1. Ni6In2N [No. 123], neutral v_{Ni} defect (12-fold site), cell size N_atoms = 36: PBEsol D(E) averaged from about 0.4 eV below to about 0.4 eV above EF 0.728 states/eV per atom
2. Zr3SiC [No. 63], As_{Si} defect, 25% As substitution: PBEsol D(E) averaged from about 0.4 eV below to about 0.4 eV above EF 0.592 states/eV per atom
3. LaPd9In2 [No. 123], neutral v_{Pd} defect (site 2 of 4), cell size N_atoms = 24: SG4 D(E) averaged from about 0.4 eV below to about 0.4 eV above EF 0.619 states/eV per atom
4. pentaniobium trisilicide (Nb5Si3) [No. 193], Cd_{Nb} defect (8-fold site), sublattice concentration 1/20: rev-vdW-DF2 D(E) averaged from about 0.4 eV below to about 0.4 eV above EF 0.683 states/eV per atom
5. Cs2AgPbCl6 [I4/m], Te substituting for Cl (site 1 of 2), 1 in 18: HSE06 D(E) averaged from about 0.4 eV below to about 0.4 eV above EF 0.251 states/eV per atom
6. Mg3RuPd2Sn3 [No. 189], Ga_{Sn} defect, sublattice concentration 1/9: optB88-vdW D(E) averaged from about 0.4 eV below to about 0.4 eV above EF 0.419 states/eV per atom
7. cubic niobium stannide, As_{Nb} defect, sublattice concentration 1/24: AM05 D(E) averaged from about 0.4 eV below to about 0.4 eV above EF 0.965 states/eV per atom
8. Au9AgIn2 [No. 123], Co_{Au} defect (site 2 of 4), sublattice concentration 1/18: PBEsol D(E) averaged from about 0.4 eV below to about 0.4 eV above EF 0.383 states/eV per atom, spin polarization P close to the Fermi level -14.80 %, net magnetic moment of the simulation cell (spin only) 1.323 Bohr magnetons, largest on-site spin moment 1.288 Bohr magnetons
9. Cu5Sn [F-43m], Cd substituting for Sn, 1 in 4: HSE06 D(E) averaged from about 0.4 eV below to about 0.4 eV above EF 0.302 states/eV per atom
10. WMo2Ge4Si2 [No. 42]: AM05 D(E) averaged from about 0.4 eV below to about 0.4 eV above EF 0.205 states/eV per atom
11. FeIr5 [No. 65], neutral v_{Fe} defect, cell size N_atoms = 48: r2SCAN D(E) averaged from about 0.4 eV below to about 0.4 eV above EF 0.932 states/eV per atom, spin polarization P close to the Fermi level 1.41 %, net magnetic moment of the simulation cell (spin only) 3.676 Bohr magnetons, largest on-site spin moment 3.265 Bohr magnetons
12. Ti2Ni [I4/mcm], neutral Ni-on-Ti antisite, 24-atom cell: HISS D(E) averaged from about 0.4 eV below to about 0.4 eV above EF 0.741 states/eV per atom
13. WMo2Pt [No. 38], Ta_{Mo} defect (site 2 of 3), sublattice concentration 1/16: N12 D(E) averaged from about 0.4 eV below to about 0.4 eV above EF 0.861 states/eV per atom
14. SrGaSi [No. 187], In_{Ga} defect, sublattice concentration 1/8: r2SCAN D(E) averaged from about 0.4 eV below to about 0.4 eV above EF 0.337 states/eV per atom
15. ScTaRuFe [F-43m], Hf substituting for Ta, 1 in 8: OFR2 (remark: doubtful) D(E) averaged from about 0.4 eV below to about 0.4 eV above EF 0.252 states/eV per atom
16. D019 Ti3Sn [No. 194], Cu_{Sn} defect, sublattice concentration 1/6: MS-B86bl D(E) averaged from about 0.4 eV below to about 0.4 eV above EF 1.114 states/eV per atom
17. tetragonal molybdenum digermanide, Sn_{Ge} defect, sublattice concentration 1/18: GAM D(E) averaged from about 0.4 eV below to about 0.4 eV above EF 0.228 states/eV per atom
18. FePtPd2Ni12 [Pmm2], neutral Pt-on-Ni antisite (site 4 of 8), 32-atom cell: r2SCAN+rVV10 D(E) averaged from about 0.4 eV below to about 0.4 eV above EF 1.119 states/eV per atom, spin polarization P close to the Fermi level -73.47 %, largest on-site spin moment 3.236 Bohr magnetons
19. Ti8C4O3 [No. 12], Si_{C} defect (site 3 of 3), sublattice concentration 1/8: HSE06 D(E) averaged from about 0.4 eV below to about 0.4 eV above EF 0.311 states/eV per atom
20. Ba3Sc2NbO9 [P-3m1]: r2SCAN+SOC D(E) averaged from about 0.4 eV below to about 0.4 eV above EF 0.547 states/eV per atom
21. Ta3WO6 [No. 146], Ti_{Ta} defect (site 3 of 3), sublattice concentration 1/12: r2SCAN+D3(BJ) (remark: doubtful: the cells may differ in a second way, such as a distortion that only some of them made, so their differences needn't come from the stated change) D(E) averaged from about 0.4 eV below to about 0.4 eV above EF 0.398 states/eV per atom
22. Hf5ZrC4N2 [No. 156]: HSE06 D(E) averaged from about 0.4 eV below to about 0.4 eV above EF 0.136 states/eV per atom
23. TaNb2CN2 [No. 156], neutral Nb_{Ta} defect (site 2 of 2), cell size N_atoms = 48: r2SCAN D(E) averaged from about 0.4 eV below to about 0.4 eV above EF 0.303 states/eV per atom
24. Cu2Al3 [No. 164], Ga_{Cu} defect, sublattice concentration 1/12: WC D(E) averaged from about 0.4 eV below to about 0.4 eV above EF 0.297 states/eV per atom